Q: What does rev-vdW-DF2 give for HCHO on a (2×2)-O overlayer at hcp hollows on Ru(0001), θ_O = 1/4 ML (adsorbed as the whole molecule, 0.99 per square nanometre)?
A: The minimum C-Ru distance between adsorbate C and surface Ru is 2.14 Å.